Computed values

formula, symmetry, case, lab value, method, remark, result
Ba2CaOsO6, No. 87, -, -, AM05, not the ground state; doubtful: it includes the strain energy of another functional's geometry, formation energy per atom -2.40 eV per atom
SnO2, No. 136, lattice fixed to that of TiO2, "unstrained SnO2 (cassiterite, P42/mnm): static permittivity = 14 (natural mineral, dielectric-liquid separation method)", PBEsol, -, static relative permittivity 12.6
Co2AgCu, No. 99, -, -, HSE06, -, calculated VBM–CBM gap 0.00 eV
Ga4AlInN6, Cmmm, -0.8% uniaxial strain along [001], -, PET-OMat-S (machine-learned potential), without LO-TO splitting, top zone-centre optical mode 681 cm⁻¹
InGaAlS3, No. 8, -, -, r²SCAN+D3(BJ), -, formation energy per atom -0.84 eV per atom
SnGeSi4N8, No. 6, +1% uniaxial deformation along [100], -, r2SCAN, -, volume per atom 11.7 Å^3/atom
Sc3CoGa3Ge2, No. 189, -, -, LDA, -, volume per atom 15.9 Å^3/atom
Ta4Pt5Pd, P4/mmm, -, -, LDA, doubtful: it includes the strain energy of another functional's geometry, formation energy per atom -0.58 eV per atom
cubic double perovskite Ba2UZnO6, -, under biaxial strain of +4.5% in the (001) plane, -, r²SCAN+rVV10, -, strain energy 26.52 meV per atom; mean in-plane stress σ∥ (positive = tensile) 5.835 GPa
LuFeSi, No. 139, -, -, PBEsol+DMFT, -, largest lasting magnetic moment of any d shell in the paramagnetic regime 0.311 μB; max. instantaneous d moment 1.711 μB; quasiparticle mass enhancement factor m*/mb 1.371
WMg6, No. 225, -, -, PBEsol, -, lowest zone-centre optic mode frequency (negative when imaginary) 42.46 cm⁻¹
PuRh3, No. 221, -, -, HSE06, without LO-TO splitting, top zone-centre optical mode 200 cm⁻¹
Pt3SiGe4, No. 6, -, -, LDA, -, density of electronic states g(E) within roughly 0.2 eV on either side of the Fermi level 0.324 states/eV per atom
CdHgSSe, No. 156, under biaxial strain of -2.4% in the (0001) plane, -, TPSS, -, volume per atom 27.7 Å^3/atom
MnGa4, No. 229, -, -, PBEsol, not the ground state, volume per atom 16.8 Å^3/atom
HfZr2N, No. 65, -, -, LDA, -, density of electronic states g(E) within roughly 0.2 eV on either side of the Fermi level 0.518 states/eV per atom; mean carrier speed at the Fermi energy 3.889 10⁵ m/s
Si3Bi4, No. 215, -, -, SCAN, -, formation energy per atom 0.38 eV per atom
CdZn3S3Se, P3m1, -, -, PBEsol, -, unit-cell parameter a 3.891 Å; lattice parameter c 12.97 Å; ρ 4.723 g/cm^3; average nearest-neighbour interatomic distance 2.368 Å
Y2ScAlN4, Cmmm, -, -, PBE0, -, calculated VBM–CBM gap 2.12 eV
ScRhCoGe, No. 216, at 15 GPa, -, PBEsol, -, volume per atom 12.8 Å^3/atom
SbPbF7, No. 2, -, -, rVV10, -, conduction-band effective mass 1.21 m_0
Ba2CuAgSb2, P-6m2, +1% uniaxial strain along [11-20], -, N12, -, strain energy 0.586 meV per atom; uniaxial stress σ (positive in tension) 0.727 GPa
YTiNi, Pnma, -, -, SevenNet-l3i5 (machine-learned potential), doubtful: it relaxed to a cell whose proportions differ from the given one's by over 8%, bulk modulus B0 93 GPa
Cr3Mn4, No. 139, -, -, MEAM (force field), -, elastic stiffness constant C44 86.33 GPa; ν (Hill average) 0.313; polycrystalline longitudinal elastic wave velocity vl 5.728 km/s; transverse elastic wave velocity in the polycrystal 2.988 km/s; elastic Debye temperature θD 431.8 K